Pt6Mg5Ca (space group Cmmm), point defect Pb_Mg (site 2 of 3), 1 of 15 replaced
functional: optPBE-vdW
remark: doubtful: it includes the strain energy of another functional's geometry
substitutional energy: 1.74 eV

GaPdCoTi (space group I-4m2), neutral point defect Ti_Pd, vs. pure elements, 32 atoms/cell
functional: MACE-MPA-0 (machine-learned potential)
E_form: 0.85 eV

Co3FeSc2 (space group R-3m), point defect Ni_Fe, 1 of 4 replaced
functional: PET-OMat-S (machine-learned potential)
substitutional energy: -0.21 eV

Pb2ZnCdAs4 (space group I-4)
functional: PET-OMAD-S (machine-learned potential)
formation enthalpy: 0.07 eV per atom

Sr3ScIn12 (space group P4/mmm)
functional: DFT-r2SCAN
density of states within about 0.4 eV of the Fermi energy: 0.488 states/eV per atom

SnRaLiNaSe4 (space group I-4)
functional: DFT-r2SCAN
electron band mass: 0.60 mₑ

ordered Cd0.5Hg0.5Te, (001) slab, thickness ≈ 12 Å, indices referred to the ordered cell, Se substituted for the outermost Te
functional: TASK
calculated energy gap: 1.29 eV

WZr2Si2 (100) (space group P4/mbm), t_film = 10.0 Å
functional: DFT-r2SCAN
density of states within about 0.2 eV of the Fermi energy: 0.761 states/eV per atom